{"compound": "alpha-cristobalite GeO2", "space_group": "P41212", "system": "-0.5% uniaxial strain along [110]", "method": "PBEsol", "mean transverse strain [%]": 0.107}
{"compound": "ZrSiTe", "space_group": "P4/nmm", "system": "-1% uniaxial strain along [110]", "method": "r²SCAN+rVV10", "remark": "doubtful: it relaxed to a cell whose proportions differ from the given one's by over 8%", "energy relative to the unstrained cell [meV/atom]": 1.140, "uniaxial stress, positive in tension [GPa]": -1.675}
{"compound": "hexagonal NaNbO2", "space_group": "P63/mmc, No. 194", "method": "PBE", "calculated band gap [eV]": 1.40}
{"compound": "fcc cobalt", "system": "uniaxially strained by -0.5% along [110]", "method": "EAM (force field)", "energy relative to the unstrained cell [meV/atom]": 0.212, "uniaxial stress, positive in tension [GPa]": -1.214}